{"compound": "a 6-atom Al cluster on bare tetragonal W2N(001), of the β-Mo2N type", "system": "unreacted with the surface", "method": "RPBE", "remark": "the same calculation in r2SCAN+rVV10 missed its lab check; the surface is metastable, as it has a lower form", "energy of the heaped or upright form less the flat-lying form [eV]": 0.35}
{"compound": "AlN (amorphous)", "system": "reaction Al-N + H2 → Al-H + H-N of one molecule with one Al-N bond, at one 1.79 Å bond picked for a low product, with the attacked Al bonded to 4 N, and the leaving N to 3 Al at angles of 107° and 136° to the bond, before the molecule comes", "method": "r2SCAN+rVV10", "remark": "a learned potential made the glass", "Bader charge on Al at the site of attack [e]": 2.40, "q_Bader(leaving N) [e]": -2.33}
{"compound": "gas-phase dissociative electron attachment e⁻ + Co(C2Me2)(CO)(NO) → Co(CO)(NO)⁻ + MeC≡CMe", "system": "C2Me2: 2-butyne", "method": "PBE0-D3(BJ)//ωB97X-D3(BJ)", "remark": "not checked against measurements", "thermochemical threshold at 0 K [eV]": 0.19}
{"compound": "calcium difluoride", "space_group": "#225", "system": "O(i)", "method": "r²SCAN", "remark": "the guest may have taken a host atom's site", "Bader charge on O for defect charge state q = -1 [e]": -0.90, "Bader charge on O for defect charge state q = -2 [e]": -1.45}
{"compound": "180° ferroelectric domain wall lying in the (21-30) plane of wurtzite BeO", "system": "an IDB* with a kink every 2½ cells, whose step moves those kinks, at -2% biaxial strain across the polar axis", "method": "HSE06 on r2SCAN+rVV10 geometries", "remark": "not checked against measurements", "domain-wall energy [mJ/m²]": 254.7, "energy barrier for domain-wall motion by one step, per unit area [mJ/m²]": 219.4}
{"compound": "gas-phase reaction Ir(Me-amd)(C2H4)2 → Ir(Me-amd)(C2H4) + C2H4", "system": "Me-amd: N,N'-dimethylacetamidinato", "method": "CCSD(T)//PBE0-D3(BJ)", "remark": "not checked against measurements", "ΔH_diss(298 K) of the bond [kJ/mol]": 211.6}
{"compound": "gas-phase reaction Sr(acac)2 + H2O → Sr(OH)(acac) + Hacac", "system": "acac: acetylacetonato", "method": "r2SCAN-D4//PBE0-D3(BJ)", "remark": "not checked against measurements", "ΔH(298 K) of reaction [kJ/mol]": 119.8}
{"compound": "amorphous indium gallium zinc oxide with an atomic ratio of In:Ga:Zn = 2:1:2", "system": "O atom (bonded to 3 In and 1 Zn; 3.97 Å from the defect) at interstitial H (charge -1; as a hydroxyl; nearest metals Ga at 2.4 Å, Zn at 2.4 Å, Zn at 2.6 Å, Zn at 2.7 Å and Zn at 2.9 Å)", "method": "r²SCAN", "remark": "not checked against measurements; a learned potential made the glass; metals trap two of the electrons, and in HSE06 such forms are almost never as stable as charge +1; includes a lasting rearrangement of the glass; without the cell's charged background, about 0.2 eV higher per unit of positive charge; with the core hole its sign may differ", "initial-state O 1s core-level binding energy shift relative to the O average in the defect-free film [eV]": 0.29, "ΔEB(O 1s, initial state) with respect to the same site in the defect-free cell [eV]": 0.09}